Calculated properties

AlAs (aluminium arsenide) in F4̄3m, interstitial Cu at the Al core of the 60° perfect dislocation, Burgers vector 1/2⟨110⟩, line along ⟨110⟩, glide plane (111), core structure: glide set, with a 5/7 ring and a single period, one defect per 16.1 Å of line | HSE06 on r2SCAN geometries (remark: the same calculation in r2SCAN missed its lab check in Si; includes the potential of a charged line, which depends on the cell) | E_b to the dislocation (E_b > 0 attractive), E_F at midgap, q_core = -1, q_bulk = +1 0.37 eV | binding energy to the dislocation in charge state +1 (positive = attractive) 0.17 eV | binding energy to the dislocation in charge state -1 (positive = attractive) 2.57 eV
Si DB backed by three C atoms near the interface of SiO₂ with the polar faces of 4H-SiC, interface model 3, 0.6 Å into the 4H-SiC from interface 1, the Si face, (0001), of 4H-SiC against SiO2, total charge 0, reaction: Si• + HCl → Si-Cl + H | r2SCAN + transition-state theory with a kT/h prefactor (remark: one path at one site in one model; the released atom ends up bonded, not free; not checked against measurements) | log10(k_f/s⁻¹) with zero-point energy correction at 125 °C 6.3 | log10(k_f/s⁻¹) with zero-point energy correction at 400 °C 9.2 | log10(k_reverse [s⁻¹]) at 125 °C, incl. ZPE -23.3 | log10(k_reverse [s⁻¹]) at 400 °C, incl. ZPE -8.3
(010)-oriented NiSi (Pnma axes, b shortest) with 0.9 sulfur atoms per square nanometer adsorbed on its previously bare surface, surface area of 1.13 nm² per cell | r2SCAN+rVV10 (remark: a rebuilt layer, which a real surface needn't reach; from a provisional projection; the starting surface has a lower form) | mean ICOHP in the starting surface of the silicon–nickel back bonds that remain intact, surface Si subsequently bonded to 1 added S -1.83 eV | average Si-Ni back-bond ICOHP after surface modification (unbroken bonds, surface Si with 1 added S) -2.09 eV
(101) surface of α-cristobalite SiO₂ with a single-silanol density of 4.9 nm⁻², surface O atom (bonded to Si, and to Al of the adsorbate; 0.3 Å below the adsorbate-free surface's top heavy atom) beside the adsorbed product of the step O-AlMe(OiPr)* → O-AlHMe* + Me2C=O (earlier: AlMe2(OiPr) monomer binds at O-H and loses Me as CH4), 0.61 nm⁻² coverage | HSE06 ΔSCF on r2SCAN+rVV10 geometries (remark: its lab check passed, but had no case like this; the product may have lower forms) | O 1s core-level binding energy (CLBE, from the surface's pre-adsorption vacuum level, aligned to one measured peak) 536.65 eV | ΔE_B(O 1s) relative to the substrate line -1.30 eV
wurtzite AlN in P63mc, Sc on Al's site next to a vacancy of Al, net spin 2 μB at charge -1 and 1 μB at charge -2 | DD-r2SCAN | E(-/2-) - E_VBM 2.96 eV | E_CBM - E(-/2-) 3.69 eV
amorphous In-Ga oxide (In:Ga = 1:1), O atom (neighbours Ga at 1.88 Å (which has 4 O), In at 2.10 Å (6 O), In at 2.13 Å (4 O); 3.15 Å from the defect) at an O vacancy holding one H (charge -1; as H on metal; the missing O was bonded to 2 In and 2 Ga; nearest metals Ga at 2.3 Å, In at 2.3 Å, Ga at 2.5 Å, In at 2.7 Å and Ga at 2.8 Å) | HSE06 ΔSCF on r2SCAN geometries (remark: not checked against measurements; a learned potential made the glass; it may ionize in a larger cell; metals trap two of the electrons, and in HSE06 such forms are almost never as stable as charge +1; without the cell's charged background, about 0.2 eV higher per unit of positive charge) | ΔBE(O 1s) relative to the O mean in the defect-free film -0.91 eV
gaseous SO2H2, name: dihydridodioxosulfur | G0W0@ωB97X-D3(BJ)//ωB97X-D3(BJ) | ionisation energy of occupied level 1, counted from the highest, degenerate levels grouped 12.3 eV | ionisation energy of occupied level 2, counted from the highest, degenerate levels grouped 12.7 eV | ionisation energy of occupied level 3, counted from the highest, degenerate levels grouped 13.3 eV | ionisation energy of occupied level 4, counted from the highest, degenerate levels grouped 16.4 eV | ionisation energy of occupied level 5, counted from the highest, degenerate levels grouped 17.5 eV | ionisation energy of occupied level 6, counted from the highest, degenerate levels grouped 19.2 eV
an O vacancy near the interface of Al2O3 on GaN(0001), 2.9 Å into the amorphous Al2O3 from interface 2, the N face, (000-1), of GaN against Al2O3, total charge +1, reaction: H in the O vacancy → the vacancy + H on a nearby anion | HISS (remark: one path at one site in one model; not checked against measurements) | activation barrier in the forward direction 2.64 eV
the reaction CHCHCHCHC* → CHCHC* + C2H2* on Si/Ti-terminated C54-TiSi2(131) (axes a < b < c) | optB88-vdW//rev-vdW-DF2 (remark: not checked against measurements) | reaction energy relative to isolated adsorbed species, without coadsorbate interactions -0.06 eV
diamond (carbon), substitutional cadmium dopant, total magnetic moment 3 μB for q = +1 and 2 μB for q = 0 | HISS (remark: such values missed their lab check) | Franck–Condon relaxation energy in charge state +1 after a vertical transition from charge state 0 0.14 eV | Huang–Rhys factor S for relaxation in charge state +1 from the geometry of charge state 0 2.5 | energy of the effective phonon mode at charge +1, 1D configuration coordinate for the +1/0 transition 57 meV | Franck–Condon relaxation energy in charge state 0 after a vertical transition from charge state +1 0.14 eV | Huang–Rhys factor S for relaxation in charge state 0 from the geometry of charge state +1 2.4 | energy of the effective phonon mode at charge 0, 1D configuration coordinate for the +1/0 transition 58 meV
Ru(0001), with a quarter layer of O in hcp hollows (2×2), Cl atom (bonded to Si; one of 2 alike) of intact adsorbed SiMeCl3, coverage 0.99 per nm² | r2SCAN ΔSCF on r2SCAN+rVV10 geometries (remark: not checked against measurements; at best metastable, as a reacted form is lower; the hole is probably overscreened in this small cell; a charge-transfer final state, so the main line may lie higher) | core-level Cl 2p3/2 binding-energy shift (relative to Cl bonded to Si in gaseous SiMeCl3, after adding the adsorbate-free surface's work function) -0.58 eV | final-state (screening) part of the Cl 2p3/2 shift (relative to Cl bonded to Si in gaseous SiMeCl3, after adding the adsorbate-free surface's work function) -1.35 eV
gaseous GaMePh, name: methyl(phenyl)gallium | binary-encounter-Bethe (BEB) theory on G0W0 levels//ωB97X-D3(BJ) (remark: not checked against measurements) | total electron impact ionisation cross-section at 50 eV 20.2 Å² | total electron impact ionisation cross-section at 70 eV 21.1 Å² | total electron impact ionisation cross-section at 100 eV 20.3 Å² | total electron impact ionisation cross-section at 200 eV 16.1 Å² | total electron impact ionisation cross-section at 500 eV 9.57 Å² | total electron impact ionisation cross-section at 1000 eV 5.88 Å²